Calculated properties

MoAlOCl4 in C2/m by r2SCAN meta-GGA (remark: doubtful) -> magnetic moment 0.12 μB per atom
CaNiN in P42/mmc by DFT (PBEsol) -> room-temperature resistivity 4.1 μΩ·cm